First-principles data

vdW-DF3-opt1 predicts that Pt substituting for Ni (next to 4 Al, 4 Ni, 2 Ru and 4 Ti) in Ti2Ru3Ni2Al3 (space group P4mm) (1 in 8) has an average DOS within approximately ±0.4 eV of the Fermi level of 0.404 states/eV per atom.